DFT results

Q: What does ωB97M-V//ωB97X-D3(BJ) give for the gas-phase dissociative ionization e⁻ + Co(CO)2(NO)(py) → Co(CO)2(NO)⁺ + pyridine + 2 e⁻ (py: pyridine) (remark: not checked against measurements; spin-contaminated)?
A: The thermochemical reaction threshold ΔE(0 K) is 8.33 eV.

Q: What does HSE06 ΔSCF on r²SCAN+rVV10 geometries give for a C atom (bonded to 3 C) of intact adsorbed Pt(MeCp)Me3 on clean β-Si3N4(0001) surface (at a coverage of 0.67/nm²) (remark: its lab check passed, but had no case like this; the surface is metastable, as it has a lower form; partly dissociated, with a bond stretched by over 18%; at best metastable, as a reacted form is lower)?
A: The C 1s binding energy (referenced to the vacuum level of the adsorbate-free surface, calibrated to one measured line) is 290.71 eV.

Q: What does rev-vdW-DF2 give for the band of the antisymmetric Al-C stretch of CH3 bonded to Al (mixed with the skeletal bend at Al bonded to two C and two O; one mode per cell) at the reacting site before the step AlMe2* → AlMe* + Me* (earlier: AlMe3 monomer dissociates at its bond to Me) on bare surface of amorphous InGaZnO4 (in-plane cell area of 1.2 nm²) (remark: not checked against measurements; one small patch, and a learned potential made the glass)?
A: The IR band intensity per simulation cell (electric field along the surface normal) is 0.2 km/mol.

Task: estimate the r²SCAN on r²SCAN+rVV10 geometries result for a surface Hf atom (bonded to 5 F and 3 O, and to N of the adsorbate; 1.6 Å below the adsorbate-free surface's top heavy atom) beside intact adsorbed N2H4 on fluorinated monoclinic HfO2(-111), with 18.3 F per nm² (coverage 0.76 per nm²) (remark: the surface is metastable, as it has a lower form; a bond of the surface opens).
Answer: ground-state Bader charge of Hf 2.75 e and Bader charge on Hf in the core-hole state, including the charge of the hole 2.92 e

Q: What does rev-vdW-DF2 give for SiH3Cl adsorbed at 4.0 PF3 nm⁻² precoverage on the Si-terminated tetragonal MoSi2(112) surface (in-plane cell area 1.24 nm²) (remark: this method missed its lab check on clean surfaces; an adsorbed state may be short-lived; the layer has a lower arrangement that the search missed; the search may have missed a lower arrangement of the layer)?
A: The E_ads (negative if bound) is -0.42 eV and the ΔE_ads relative to the clean surface (positive = weaker adsorption) is -0.08 eV.

Task: estimate the HSE06 hybrid DFT result for the V_Ga-Sn_Ga associate in zinc-blende GaAs (F-43m, #216) (charge 0, spin 1, about Cs symmetry, nucleus: As with 3 Ga at 2.44 to 2.46 Å, 3.71 Å from the atom with the most spin, mean of 2 alike) (remark: probably depends on the cell's size; the isotropic part lacks core polarization; in a test radical the isotropic part was over 25% off the all-electron value).
Answer: isotropic part of the ⁷⁵As hyperfine interaction 200 MHz and axial hyperfine interaction parameter b for ⁷⁵As (where A∥ = a + 2b) 54.6 MHz

Q: What does TASK give for N on O's site near the interface of amorphous SiO2 on β-Ga2O3(-201) (interface 1, 3.1 Å deep in β-Ga2O3) (remark: one site in one model; shallow levels aren't counted)?
A: The preferred charge state for Fermi level at VBM (β-Ga2O3) is 1 e and the thermodynamically stable charge state with Fermi level at the conduction band edge of β-Ga2O3 is -1 e.

Q: What does RPBE give for a single Al adatom on the Al_0.75Cr_0.25 surface alloy on Al(111) (alloyed in the top layer only) (remark: the same calculation in r2SCAN+rVV10 missed its lab check on metal adatoms; the added element's arrangement is assumed)?
A: The E_ads (vs. isolated atom, negative = bound) is -2.307 eV.

Q: What does HSE06-D3(BJ)//r²SCAN+rVV10 with a ωB97M-V cluster correction give for the etch step (*O)3SiF + HCl(g) + NH3(g) → (*O)2SiClF + *OH + NH3(g) (HCl breaking the Si-O back bond, with NH3 as the proton's relay) on α-cristobalite SiO2(101) at a single-silanol coverage of 4.9 groups/nm² (simulation cell of 1.63 nm²) (remark: r2SCAN+rVV10 missed its lab check on barriers; a higher saddle may lie on the way; the product is barely a minimum; the saddle covers only a later part of the step; the saddle covers only part of the step)?
A: The backward activation energy Ea,b (adsorbed products as reference) is 0.03 eV.

Task: estimate the RPBE on r²SCAN geometries result for vacancy-mediated zirconium diffusion in TaB2 (P6/mmm, #191) (Ta-site substitutional–vacancy pair, vacancy also on the Ta site) (remark: the same calculation in r2SCAN missed its lab check).
Answer: extrinsic diffusion activation energy (fixed vacancy concentration) 6.08 eV

Task: estimate the r2SCAN meta-GGA result for an amorphous multicomponent oxide with In, Ga and Zn cations in a mole ratio of 1:1:2 (without defects) (remark: such values missed their lab check; a learned potential made the glass).
Answer: mean size of the quadrupole coupling C_Q of ⁶⁷Zn, highest of 8 quenched samples 24.8 MHz, 1σ spread of the average magnitude of the ⁶⁷Zn nuclear quadrupole coupling constant (C_Q) over 8 quenched structures 1.4 MHz, mean size of the quadrupole coupling C_Q of ⁷¹Ga, mean over 8 quenched samples 15.4 MHz, mean size of the quadrupole coupling C_Q of ⁷¹Ga, lowest of 8 quenched samples 13.4 MHz, average magnitude of the ⁷¹Ga quadrupole coupling constant C_Q, maximum of 8 quenched samples 16.9 MHz and 1σ spread of the average magnitude of the ⁷¹Ga nuclear quadrupole coupling constant (C_Q) over 8 quenched structures 1.3 MHz

Task: estimate the r²SCAN on r²SCAN+rVV10 geometries result for a Si atom (in a molecule with no bond to the surface; bonded to N and 3 C; one of 2 alike) of intact adsorbed SiMe3(NHSiMe3) on pristine MgO (100) facet (at a coverage of 0.71/nm²).
Answer: ground-state Bader charge of Si 2.87 e, Bader charge on Si in the core-hole state, including the charge of the hole 2.15 e and ΔN_Bader of the adsorbate (core-hole state minus ground state, overestimates charge transfer) 0.08

Q: What does DD-PBE0 on HSE06 geometries give for the Y_Zr-Ta_Zr associate in m-ZrO2 (charge -1, spin 1/2, about C1 symmetry, nucleus: Ta with 7 O at 2.01 to 2.24 Å, part of the defect and with the most spin) (remark: transition-metal guests' couplings missed their lab check; the orbital term is left out, and may be large; the isotropic part lacks core polarization)?
A: The axial component b of the ¹⁸¹Ta hyperfine tensor (A∥ = A_iso + 2b) is -64.1 MHz.

Q: What does r2SCAN meta-GGA give for an In atom (bonded to 5 O; 2.51 Å from the defect) at interstitial H (charge +1; as a hydroxyl; nearest metals Zn at 2.4 Å, In at 2.5 Å, Zn at 2.7 Å, In at 2.8 Å and Ga at 2.8 Å) in amorphous In-Ga-Zn oxide (In:Ga:Zn = 3:1:2) (remark: not checked against measurements; a learned potential made the glass; without the cell's charged background, about 0.2 eV higher per unit of positive charge; with the core hole its sign may differ)?
A: The In 1s XPS binding energy shift (initial-state approximation) referenced to the mean of all In sites in the defect-free film is 0.45 eV and the initial-state In 1s core-level shift (CLS) from the same atom's binding energy in the pristine structure is 0.46 eV.

Q: What does harmonic transition-state theory on RPBE//rev-vdW-DF2 give for Si3H8(ads) → SiH3SiH2SiH2(ads) + H(ads) on Si-terminated CoSi2(111), CH2CHCH2-precovered at 6.3 nm⁻² (in-plane cell area 1.12 nm²) (remark: the surface itself rearranges; the barrier may be too high, as the path starts above the reactants' lowest state; the layer rearranges into a higher form than its reference, and a lower one may exist; the search may have missed a lower arrangement of the layer; a lower path may have been missed; only an estimate, as no saddle converged; the reactant is unbound in this method, so this means little)?
A: The base-10 logarithm of the forward reaction rate constant in s⁻¹ at 200 °C is -12.3, the base-10 logarithm of the forward reaction rate constant in s⁻¹ at 300 °C is -8.5 and the base-10 logarithm of the forward reaction rate constant in s⁻¹ at 400 °C is -5.7.

Q: What does HISS give for V_O near the interface of orthorhombic HfO2 with its (100) face on amorphous SiO2 (0.6 Å deep in the a-SiO2 layer measured from interface 1, bonded to 1 Hf and 1 Si) (remark: one site in one model; a metastable level in HSE06; the same calculation in HSE06 missed its lab check)?
A: The (+2/+1) charge transition level above the VBM of orthorhombic HfO2 is 4.78 eV, the (+1/0) charge transition level above the VBM of orthorhombic HfO2 is 3.52 eV and the (0/-1) charge transition level above the VBM of orthorhombic HfO2 is 6.36 eV.

Q: What does harmonic transition-state theory on r²SCAN+rVV10//rev-vdW-DF2 give for the reaction Hf(CpH)Cl* → HfCl* + CpH* on Hf/N-terminated HfN(100) (remark: the same calculation in rev-vdW-DF2 missed its lab check on barriers; DFT didn't follow the whole path)?
A: The base-10 logarithm of the forward reaction rate constant in s⁻¹ at 200 °C is -2.9, the base-10 logarithm of the forward reaction rate constant in s⁻¹ at 300 °C is -0.2, the base-10 logarithm of the forward reaction rate constant in s⁻¹ at 400 °C is 1.7 and the log10 of the reverse rate coefficient in s⁻¹ per surface site at 300 °C, for unit coverages of the reacting species is 7.3.

Q: What does r2SCAN meta-GGA give for an O atom (bonded to 3 Ga; 2.56 Å from the defect) at an O vacancy holding one H (charge -1; as H on metal; the missing O was bonded to 3 Ga; nearest metals Ga at 1.9 Å, Ga at 1.9 Å, Ga at 2.0 Å, Ga at 2.6 Å and Ga at 3.2 Å) in Ga2O3 with an amorphous structure (remark: not checked against measurements; a learned potential made the glass; metals trap two of the electrons; without the cell's charged background, about 0.2 eV higher per unit of positive charge; with the core hole its sign may differ)?
A: The O 1s XPS binding energy shift (initial-state approximation) referenced to the mean of all O sites in the defect-free film is 0.77 eV and the initial-state O 1s core-level shift (CLS) from the same atom's binding energy in the pristine structure is 0.38 eV.

Task: estimate the DD-RSH-CAM result for Re_Si in Si2CN4 (Aea2, #41) (remark: the carriers may be the host's own; a charge may not be stable).
Answer: minimum stable charge state -4 e

Task: estimate the HSE06 hybrid DFT result for the S_Ge-C_Ge associate in diamond-cubic Ge (at the measured lattice, charge +1, spin 1/2, about C3v symmetry, nucleus: Ge with 1 C at 2.00 Å and 3 Ge at 2.46 to 2.50 Å, 2.0 Å from the atom with the most spin, mean of 3 alike).
Answer: ∫(ρ↑ − ρ↓) dV over the atom's Voronoi cell -0.012 electrons, atomic s spin population ρs (PAW sphere) -0.004 electrons, spin-up minus spin-down p occupation in the atom's PAW sphere -0.021 electrons and d contribution to the site's PAW-sphere spin magnetisation 0.011 electrons

Task: estimate the PBEsol ΔSCF on HSE06 geometries result for an added Cl atom (bonded to 1 Ge at 2.11 Å; 0.9 Å into the amorphous HfO2 from the interface) at a Ge dangling bond (backed by two Ge and one O) with added Cl (charge 0; 0.1 Å into the amorphous HfO2 from the interface) in a stack of HfO2 film on the Ge(001) substrate (remark: atoms' shifts narrowly missed their lab check; one small model of the interface).
Answer: Cl 2p3/2 peak position in binding energy (zero at the Ge VBM, one-point experimental calibration) 198.74 eV

Q: What does r²SCAN ΔSCF on r²SCAN+rVV10 geometries give for a surface Cu atom (bonded to 9 Cu, and to Zr of the adsorbate; 0.1 Å above the adsorbate-free surface's top heavy atom) beside intact adsorbed Zr(NMe2)4 on pristine Cu(111) (at a coverage of 0.67/nm²) (remark: its lab check passed, but had no case like this)?
A: The binding energy of the Cu 2p3/2 photoemission line (zero at the Fermi level, calibrated using one measured line) is 932.64 eV, the XPS chemical shift of Cu 2p3/2 from the substrate component is -0.17 eV, the initial-state part of BE(Cu 2p3/2) − BE(substrate Cu 2p3/2) is -0.24 eV and the final-state contribution to the Cu 2p3/2 core-level shift relative to the substrate peak is 0.07 eV.

Task: estimate the r2SCAN meta-GGA result for substitutional Ti on the Ga site at a pure-edge threading dislocation (b = a) in GaN (P63mc, #186) (Burgers vector 1/3⟨11-20⟩, line along [0001], glide plane (1-100), core structure: 8 ring, one defect per 10.4 Å of line) (remark: not checked against measurements).
Answer: charge transition level ε(+1/0) at the dislocation core, relative to the bulk VBM 1.76 eV and charge transition level ε(0/-1) at the dislocation core, relative to the bulk VBM 1.78 eV

Task: estimate the HISS result for interstitial indium near the interface between amorphous SiO2 and amorphous InGaZnO4 in model 2 (5.1 Å into the amorphous InGaZnO4 from interface 1, bonded to 5 O at charge +3, Fermi level at the VBM of amorphous InGaZnO4, against tetragonal In) (remark: one site in one model; includes a wider rearrangement of the stack; the defect moves or rebonds away from this site; not converged with the cell's size; an unsure charge correction; a hybrid's energy for a metal is a doubtful reference; not checked against measurements).
Answer: formation energy of the +3 charge state -8.60 eV